Simulation summary

According to r2SCAN on HSE06 geometries, Ca on Si's site in 4H-SiC in P63mc (4H polytype, charge +1, spin 3/2, on the quasi-cubic site of Si, about Cs symmetry, nucleus: C with 3 Si at 1.85 to 1.86 Å and 1 Ca at 2.25 Å, with the most spin, mean of 2 alike) (remark: a state with opposed spins is lower; the ground state is unsure; in a test radical the isotropic part was over 25% off the all-electron value) has an isotropic ¹³C hyperfine coupling a of 30.7 MHz and an axial ¹³C hyperfine coupling b (A∥ = a + 2b) of 18.5 MHz.

At the DD-PBE0 on HSE06 geometries level, Zr on C's site in C in Fd-3m (charge +1, spin 1/2, about Cs symmetry, nucleus: C with 4 C at 1.48 to 1.57 Å, 3.28 Å from the atom with the most spin, mean of 2 alike) shows an isotropic ¹³C hyperfine coupling a of 11.6 MHz, an axial ¹³C hyperfine coupling b (A∥ = a + 2b) of 0.79 MHz and a net spin on the atom (in its Voronoi cell) of 0.006 electrons.

According to PBEsol on HSE06 geometries, the C–F complex (C_O–F_O) in HfO₄Zr in No. 7 (polar orthorhombic phase, Hf and Zr in alternate (001) planes, charge 0, spin 1/2, on the O site with 1 Hf and 2 Zr at a mean 2.11 Å and the O site with 2 Hf and 2 Zr at a mean 2.19 Å, about C1 symmetry, nucleus: C with 2 Hf at 2.15 to 2.26 Å and 2 Zr at 2.20 to 2.22 Å, part of the defect and with the most spin) (remark: this charge is never the stable one) has an isotropic ¹³C hyperfine coupling a of 32.5 MHz, an axial ¹³C hyperfine coupling b (A∥ = a + 2b) of 52.2 MHz and a net spin on the atom (in its Voronoi cell) of 0.615 electrons.

According to r2SCAN on HSE06 geometries, the C–Zn complex (C_O–Zn_Al) in sapphire (Al₂O₃) (charge -1, spin 1, about C1 symmetry, nucleus: C with 3 Al at 1.91 to 2.07 Å and 1 Zn at 2.14 Å, part of the defect and with the most spin) (remark: in a test radical the isotropic part was over 25% off the all-electron value) has an isotropic ¹³C hyperfine coupling a of 75.6 MHz and an axial ¹³C hyperfine coupling b (A∥ = a + 2b) of -34.3 MHz.